cobalt monogermanide in P2<sub>1</sub>3, no. 198, in the CoSi lattice by DFT (PBE) -> minimum optical phonon frequency ω<sub>min</sub> at the Γ point (imaginary modes negative) 166.4 cm^-1
PdPtSi in P-62m, no. 189 by PET-OMat-S (machine-learned potential) -> minimum optical phonon frequency ω<sub>min</sub> at the Γ point (imaginary modes negative) 42.57 cm^-1
InGaN<sub>2</sub> in P3m1, no. 156, under 4 GPa pressure by PET-MAD-S 1.6 (machine-learned potential) -> minimum optical phonon frequency ω<sub>min</sub> at the Γ point (imaginary modes negative) 109.5 cm^-1
ScGe<sub>3</sub>B<sub>3</sub> in R3m, no. 160 by PET-OMat-S (machine-learned potential) -> minimum optical phonon frequency ω<sub>min</sub> at the Γ point (imaginary modes negative) 80.61 cm^-1
Cd3Mg3SSe5 in P3m1 by PET-OMAD-S (machine-learned potential) -> minimum optical phonon frequency ω<sub>min</sub> at the Γ point (imaginary modes negative) 22.38 cm^-1
SrBaHf2O6 in #123 by DFT (PBE) -> minimum optical phonon frequency ω<sub>min</sub> at the Γ point (imaginary modes negative) 40.86 cm^-1, average ε<sub>∞</sub> 4.503, polarization-averaged long-wavelength refractive index 2.122, extraordinary minus ordinary refractive index -0.001
ScLuF<sub>6</sub> in P2/m, no. 10 by DFT (PBEsol) -> minimum optical phonon frequency ω<sub>min</sub> at the Γ point (imaginary modes negative) -80.17 cm^-1, average ε<sub>∞</sub> 2.664, polarization-averaged long-wavelength refractive index 1.632
hafnium zirconate in P-4m2, no. 115, ε<sub>biax</sub> = +1.6% in the (001) plane, all other strains zero by DFT (PBE) -> minimum optical phonon frequency ω<sub>min</sub> at the Γ point (imaginary modes negative) -55.05 cm^-1, average ε<sub>∞</sub> 5.272, polarization-averaged long-wavelength refractive index 2.296, extraordinary minus ordinary refractive index -0.177
calcite-type GaBO3 in R-3c by PET-OMat-S (machine-learned potential) -> minimum optical phonon frequency ω<sub>min</sub> at the Γ point (imaginary modes negative) 197.3 cm^-1
Ir5Ni in P-6m2 by PET-OMat-S (machine-learned potential) -> minimum optical phonon frequency ω<sub>min</sub> at the Γ point (imaginary modes negative) 49.60 cm^-1
cubic perovskite CsCdF3 in Pm-3m by DFT (r2SCAN) -> minimum optical phonon frequency ω<sub>min</sub> at the Γ point (imaginary modes negative) 84.84 cm^-1, average ε<sub>∞</sub> 2.512, polarization-averaged long-wavelength refractive index 1.585, extraordinary minus ordinary refractive index 0.000
zinc germanium dinitride in R3m, no. 160, +2.25% shear deformation between [11-20] and [1-100] by SevenNet-l3i5 (machine-learned potential) -> minimum optical phonon frequency ω<sub>min</sub> at the Γ point (imaginary modes negative) 120.1 cm^-1